Computed values

Within r2SCAN+rVV10 with HSE06 band edges, a CH/BiOBr heterobilayer (remark: unreliable, as it has next to no gap) is found to have an electron barrier from the lower sheet into the upper of 3.53 eV.
Within r2SCAN+rVV10 with HSE06 band edges, a ZrSe₂/BiClTe heterobilayer is found to have an electron barrier from the lower sheet into the upper of -0.428 eV.
MoTe2 on WTe2 was studied in r2SCAN+rVV10 with HSE06 band edges, where its electron barrier from the lower sheet into the upper equals -0.0909 eV.
Within r2SCAN+rVV10 with HSE06 band edges, a ZrSe₃/phosphorene heterobilayer is found to have an electron barrier from the lower sheet into the upper of -0.785 eV.
a ZrSeS/MgAl₂Se₄ heterobilayer was studied in r2SCAN+rVV10 with HSE06 band edges (remark: unreliable, as it has next to no gap), where its electron barrier from the lower sheet into the upper equals -1.51 eV.
an antimonene/MoTeSe heterobilayer was studied in r2SCAN+rVV10 with HSE06 band edges, where its electron barrier from the lower sheet into the upper equals 0.659 eV.
a PtTeS/SnSb₂Te₄ heterobilayer was studied in r2SCAN+rVV10 with HSE06 band edges (remark: unreliable, as it has next to no gap), where its electron barrier from the lower sheet into the upper equals -0.249 eV.
a MoSe₂/Cu₂WS₄ heterobilayer was studied in r2SCAN+rVV10 with HSE06 band edges, where its electron barrier from the lower sheet into the upper equals 0.0202 eV.
Within r2SCAN+rVV10 with HSE06 band edges, WSeTe on MoS2 is found to have an electron barrier from the lower sheet into the upper of 0.918 eV.
Within r2SCAN+rVV10 with HSE06 band edges, MoSTe on ZrS2 (remark: unreliable, as it has next to no gap) is found to have an electron barrier from the lower sheet into the upper of 1.25 eV.
Within r2SCAN+rVV10 with HSE06 band edges, a SnO/MoSSe heterobilayer is found to have an electron barrier from the lower sheet into the upper of 1.44 eV.
Within r2SCAN+rVV10 with HSE06 band edges, SnSe on In2Se3-tet is found to have an electron barrier from the lower sheet into the upper of 0.812 eV.